Simulation summary

Task: estimate the optPBE-vdW result for Ta₄WMo₅(110) (space group P4/mmm, no. 123) (film 9.0 angstroms in thickness).
Answer: computed bandgap energy 0.00 eV